Computed values

1. a parallel bilayer of PtSe2 on GaSe in AbbA CaB stacking, sites lettered from the bottom, anions in capitals, strained to a common lattice: r2SCAN+rVV10 (remark: not checked against measurements) relative energy (AbbA BcA stacking taken as zero) -2.55 meV per unit cell, interlayer separation measured between the facing planes of atoms 3.179 angstrom, potential step ΔV (upper minus lower vacuum) -106.7 mV, rigid-layer shear mode frequency 14.1 1/cm, interlayer breathing frequency ωLB in the rigid-layer model 24.6 1/cm, sheet density of electrons donated by the lower layer to the upper layer 2.86 ×10¹² cm⁻²
2. amorphous indium gallium zinc oxide with an atomic ratio of In:Ga:Zn = 2:2:1, Ga atom (bonded to 6 O at 1.90 to 2.13 Å), quenched, defect-free, sample ID 8: HSE06 on r2SCAN geometries (remark: such values missed their lab check; a learned potential made the glass) ⁷¹Ga NMR quadrupolar coupling parameter C_Q -16.1 MHz
3. Pca2_1 HfO2:(Al,Ce) with 6.25% Al and 3.12% Ce on the cation sublattice and 1.56% charge-compensating V_O on the O sublattice, unstressed, disorder represented by a single Hf29Al2CeO63 quasirandom cell: hybrid DFT (HSE06) direction-averaged clamped-strain static permittivity 22.4, εaa(0) at fixed strain, a being the long axis 19.0, static dielectric constant along b at fixed strain 24.0, static dielectric constant parallel to the polarization axis c at constant strain 24.3
4. amorphous Si3N4 with 4.3 NH2 and 4.3 NH per nm², carrying the product of RuO4 → RuO4* (with new covalent bonds), H2 adsorbed, 1.16 nm² supercell, gas pressure 10 Pa: transition-state theory on optB88-vdW//r2SCAN+rVV10 (remark: not checked against measurements; one patch of a glass that a learned potential made; the precursor's own reaction is doubtful; the slab has a lower form) log10 of the fractional coverage of physisorbed or chemisorbed intact molecules in equilibrium with the gas at 250 °C, not counting reactions -7.5
5. bare Ru(0001), reaction Hf(NMe2)4 → C8H23HfN4* + H* (by C-H scission; Hf(NMe2)4 = tetrakis(dimethylamido)hafnium) at a full inhibitor layer of ethanethiol (bound by EtSH → C2H5S* + ½ H2; 6.3 per nm²), 1.57 nm² cell, gas at 10 Pa: transition-state theory on optB88-vdW//r2SCAN+rVV10 (remark: not checked against measurements; with estimated vibrations) Ea(from adsorbed state, 250 °C) in the Arrhenius rate law 2.60 eV, log10(k/s⁻¹) from the adsorbed state at 250 °C -16.5, log10 of the reactive sticking probability at 250 °C -29.2
6. HfZrO4 (space group Pc), vacancy of Hf, polar orthorhombic phase, Hf and Zr in alternate (001) planes, charge -1, spin 1/2, about C1 symmetry, nucleus: Zr with 7 O at 2.04 to 2.29 Å, 5.12 Å from the atom with the most spin: r2SCAN on HSE06 geometries (remark: the state is in doubt) Voronoi atomic spin population ρ 0.000 electrons
7. amorphous indium gallium zinc oxide with an atomic ratio of In:Ga:Zn = 1:1:2, O atom (bonded to 3 In and 1 Zn; to 2 In and 2 Zn without the defect; 2.75 Å from the defect) at interstitial H (charge -1; as H on metal; nearest metals In at 1.8 Å, In at 2.0 Å, In at 2.9 Å, Zn at 3.0 Å and Zn at 3.0 Å): DFT (r2SCAN) (remark: not checked against measurements; a learned potential made the glass; usually not the lowest form at this charge; includes a lasting rearrangement of the glass; without the cell's charged background, about 0.2 eV higher per unit of positive charge; with the core hole its sign may differ) initial-state O 1s core-level shift (CLS) from the mean O binding energy in the defect-free film -0.37 eV, change in the atom's initial-state O 1s binding energy on introducing the defect 0.28 eV
8. dissociation of adsorbed SiCl2N(CH3)2 into adsorbed SiClN(CH3)2 and Cl on Si/Ti-terminated C54 TiSi2(131) (a < b < c setting): rev-vdW-DF2 (remark: a reactant or product has no intact minimum) dTS(Si-Cl), breaking bond 2.70 angstrom, rigid-slab imaginary frequency at the first-order saddle point, given as a positive number 97 1/cm, q_Bader(ads) at the TS -0.78 e, zero-point vibrational energy correction to the forward reaction barrier -0.01 eV
9. the aqueous cleavage of the Ge-H bond of GeH(GeH3)2-H (a cluster model of germanium) by two HF, 3 further explicit waters, etchant at 1 mol/L, its parts already together, direct path with no adduct: PBE0-D3(BJ)/SMD//B3LYP-D4 (remark: this method missed its lab check; ωB97M-V's barriers for Ge and SiGe are far above those from measured etch rates) overall free-energy barrier ΔG‡ (25 °C, largest climb from the reactants or any earlier minimum) 137.7 kJ/mol, per-bond log10 TST rate (rate in s⁻¹) for 1 M preassociated etchant at T = 25 °C -11.3
10. atomic P on the Cu(111) surface, 2.0 P atoms/nm², most stable site: rev-vdW-DF2 P local vibrational mode (LVM) frequency, lowest of three, host frozen 173 1/cm, middle of the three vibrational frequencies of P (host atoms fixed) 175 1/cm, highest of the three vibrational frequencies of P (host atoms fixed) 320 1/cm
11. GaN (P63mc) with Sn on 1.39% of the Ga sites (6.1×10²⁰ cm⁻³), periodic array of neutral dopants, at the undoped r2SCAN lattice, site symmetry 3m: DFT (r2SCAN) (remark: not checked against measurements) interatomic distance from Sn averaged over its first nearest neighbors (1NN) 2.055 angstrom, min. NN distance of Sn 2.052 angstrom, longest bond length around Sn 2.063 angstrom, displacement of the Sn atom from its ideal lattice site 0.01 angstrom, mean undoped-host bond length at the substitution site 1.948 angstrom
12. CH3CH(CH3)NCHCNC(CH2)CH2/Ni(111): rev-vdW-DF2 (remark: this method missed its lab check) ΔEf (vs. CH4(g), NH3(g), H2(g)) 7.32 eV
13. InAl7N8 (space group Cm), Co on Al's site, an ordered alloy, on the 4b site with 4 N neighbours at a mean 1.89 Å: DFT (r2SCAN) nearest-neighbour Co–N distance, charge state +2 1.77 angstrom, Co displacement from the ideal lattice site, charge state +2 0.02 angstrom, nearest-neighbour Co–N distance, charge state 0 1.92 angstrom, Co displacement from the ideal lattice site, charge state 0 0.02 angstrom, nearest-neighbour Co–N distance, charge state -1 1.98 angstrom, Co displacement from the ideal lattice site, charge state -1 0.04 angstrom
14. a-InGaZnO4 obtained at a quenching rate of 3 K ps⁻¹, Ga atom (bonded to 4 O; 3.66 Å from the defect) at an O vacancy holding one H (charge -1; as H on metal; the missing O was bonded to 2 Ga and 1 Zn; nearest metals Ga at 1.6 Å, Zn at 1.7 Å, Ga at 2.1 Å, Ga at 3.1 Å and Zn at 3.5 Å): LAK on r2SCAN geometries (remark: such values missed their lab check; a learned potential made the glass; it may ionize in a larger cell; metals trap two of the electrons, and in HSE06 such forms are almost never as stable as charge +1) ⁷¹Ga NMR quadrupolar coupling parameter C_Q -19.3 MHz
15. Si2N2O (space group Cmc21), vacancy of O next to a vacancy of Si, charge -3, spin 1/2, about C1 symmetry, nucleus: Si with 3 N at 1.74 to 1.76 Å, with the most spin: DD-PBE0 on HSE06 geometries (remark: the isotropic part lacks core polarization) isotropic HFCC of ²⁹Si -1121 MHz, axial component b of the ²⁹Si hyperfine tensor (A∥ = a + 2b) -63.1 MHz
16. amorphous indium gallium zinc oxide with an atomic ratio of In:Ga:Zn = 3:2:1, O atom (bonded to 2 In and 1 Ga at 1.82 to 2.14 Å), quenched, defect-free, sample ID 1: LAK on r2SCAN geometries (remark: such values missed their lab check; a learned potential made the glass) C_Q (e²qQ/h) of ¹⁷O 4.61 MHz
17. α-cristobalite SiO2(101) surface with a single-silanol density of 4.9 nm⁻², reaction O-SiMe2(NMe2)* + H2O + H2O → O-SiMe2(OH)* + HNMe2 + H2O (co-reactant's ligand exchange; following O-H* + SiMe2(NMe2)2 → O-SiMe2(NMe2)* + HNMe2; the grafted Si is bonded to one O of the surface), 1.63 nm² supercell: ωB97M-V//r2SCAN+rVV10 (remark: not checked against measurements) E_ads of both co-adsorbed molecules before reaction (negative if bound) -0.72 eV, energy of reaction between isolated reactants and isolated products -0.27 eV, E_rxn at the most stable site found (separated products vs. separated reactants) -0.47 eV, reaction energy excluding product desorption (separated reactants to adsorbed products) -1.18 eV, desorption energy E_des of both volatile products 0.91 eV
18. TaC (space group Fm-3m), manganese diffusion via vacancies, replacing carbon, paired with a vacancy on the C sublattice, rich limits from elemental solids or vacancy formation energy falling to zero, secondary compounds ignored: optB86b-vdW on r2SCAN geometries (remark: the same calculation in r2SCAN missed its lab check; diffusion in real samples may be far faster) Ea for diffusion, equilibrium cv, Ta-rich 2.00 eV, Ea for diffusion, equilibrium cv, C-rich 2.60 eV
19. alpha-Al2O3 (space group R-3c), point defect As_O, charge -1, atom: As with 4 Al at 2.13 to 2.21 Å, part of the defect: PBEsol ΔSCF on r2SCAN geometries (remark: such values missed their lab check) As 3d core-level binding energy shift relative to substitutional As on the Al site in charge state +2 -8.32 eV
20. In on As's site near the interface of Al2O3 on In-terminated InAs(001), 5.1 Å into the InAs from interface 1, the upper cation-terminated (001) face of InAs against Al2O3, at a site bonded to 4 In: TASK (remark: one site in one model; one charge is only metastable; the same calculation in HSE06 missed its lab check) thermodynamic charge-state transition energy (-1/-2) from the valence band top of InAs 0.87 eV
21. c-Si, C_i–F_i pair, charge 0, Cs symmetry, local vibrational mode: the highest of 3: RPBE at r2SCAN's lattice ω_harm (64-site cell, 1 k-point) 882 1/cm
22. dissociation of adsorbed NH into adsorbed H and N on Si-terminated CoSi2(111): harmonic transition-state theory on r2SCAN+rVV10//rev-vdW-DF2 (remark: the same calculation in rev-vdW-DF2 missed its lab check on barriers; the surface itself rearranges) log10 kb (s⁻¹ per site, unit coverages) at 300 °C 0.2
23. wurtzite AlN (space group P63mc), Si on Al's site, charge -1, atom: Al with 4 N at 1.90 to 2.00 Å and 1 Si at 2.45 Å, 2.5 Å from the defect: r2SCAN ΔSCF (remark: such values missed their lab check, which had only other elements) change in aluminum 2p binding energy from its perfect-crystal value -0.89 eV, initial-state contribution to the Al 2p core-level shift relative to the perfect crystal -0.64 eV, final-state term of the Al 2p CLS (referenced to the defect-free bulk) -0.25 eV
24. hydroxylated monoclinic HfO2(-111) surface with terminal and bridging OH densities of 2.3 and 2.3 nm⁻², respectively, reaction O-Hf(NEtMe)3* + OH → O-Hf(NEtMe)2(OH)* + NEtMe (ligand's substitution by a radical; following O-H* + Hf(NEtMe)4 → O-Hf(NEtMe)3* + HNEtMe; the grafted Hf is bonded to two O of the surface), 1.31 nm² supercell: rev-vdW-DF2//r2SCAN+rVV10 (remark: not checked against measurements) energy of reaction between isolated reactants and isolated products -2.04 eV, E_rxn at the most stable site found (separated products vs. separated reactants) -2.11 eV
25. ZrB2 (space group P6/mmm), AlB2-type structure, in shear on (10-10) along [0001], other stresses relaxed: DFT (r2SCAN) Zr-B bond length (most elongated bond of this type) under a shear strain of 0% 2.549 angstrom, Zr-B bond length (most elongated bond of this type) under a shear strain of 1.4% 2.567 angstrom, Zr-B bond length (most elongated bond of this type) under a shear strain of 3.5% 2.596 angstrom, Zr-B bond length (most elongated bond of this type) under a shear strain of 7% 2.647 angstrom, Zr-B bond length (most elongated bond of this type) under a shear strain of 10.5% 2.701 angstrom, Zr-B bond length (most elongated bond of this type) under a shear strain of 14% 2.759 angstrom
26. gaseous GaMe(NiPr2)⁻, anion of: (diisopropylamido)(methyl)gallium: ωB97M-V//ωB97X-D3(BJ) spin multiplicity of the ground state 1
27. RuAl (110) surface, bare before adsorption, with 12.0 × 10¹⁴ I atoms/cm² adsorbed, reaction I(g) → I(surface), 1.00 nm² supercell: rev-vdW-DF2//r2SCAN+rVV10 (remark: r2SCAN+rVV10 missed its lab check; a rebuilt layer, which a real surface needn't reach; r2SCAN+rVV10's magnetism here may be an artefact) integral reaction energy at this coverage, averaged from zero coverage -2.30 eV
28. amorphous indium gallium zinc oxide with an atomic ratio of In:Ga:Zn = 1:2:1, O atom (neighbours Zn at 1.97 Å (which has 4 O), Ga at 1.99 Å (3 O), In at 2.11 Å (6 O), In at 2.43 Å (6 O); 3.01 Å from the defect) at an O vacancy (charge +1; the missing O was bonded to 3 Ga; nearest metals Ga at 1.7 Å, Ga at 2.7 Å, Ga at 3.2 Å, Zn at 3.3 Å and Zn at 3.4 Å): HSE06 on r2SCAN geometries (remark: a learned potential made the glass; this form is never the stable one in HSE06) site-projected s spin magnetisation (PAW sphere) 0.010 electrons, spin-up minus spin-down p occupancy of the atom's PAW sphere 0.041 electrons
29. RhAl (space group Pm-3m), [001](110) slip, 2% biaxial compressive strain in the plane: DFT (r2SCAN) magnitude of the slip vector 2.919 angstrom
30. amorphous SiBCN with 8% H (modelled as Si28B24N54C8H10), reaction B-N + H2O → B-OH + H-N of one molecule with one B-N bond, at one 1.45 Å bond picked for a low transition state, with the attacked B bonded to 3 N, and the leaving N to 1 H and 2 B at angles of 104° and 118° to the bond: r2SCAN+rVV10 (remark: this method missed its lab check on reaction energies; the glass is a bond-switching model; this glass's gap and easiest reactions may be those of defects; the attacked bond doesn't fully break) reaction energy relative to the gas-phase molecule and the pristine glass (negative = exothermic) -2.17 eV
31. amorphous indium gallium zinc oxide with an atomic ratio of In:Ga:Zn = 4:2:3, In atom (bonded to 5 O; to 4 O without the defect; 2.92 Å from the defect) at interstitial H (charge -1; as a hydroxyl; nearest metals Zn at 2.5 Å, Zn at 2.5 Å, In at 2.6 Å, In at 2.9 Å and In at 3.0 Å): DFT (r2SCAN) (remark: such values missed their lab check, which had only other elements; a learned potential made the glass; it may ionize in a larger cell; metals trap two of the electrons, and in HSE06 such forms are almost never as stable as charge +1) ¹¹⁵In quadrupolar coupling constant C_Q 95 MHz, electric field gradient asymmetry parameter 0.32
32. kotulskite (PdTe): DFT (r2SCAN) lattice parameter a 4.182 angstrom, cell parameter along the c axis 5.740 angstrom [experiment: a = 4.14 Å (NiAs type)]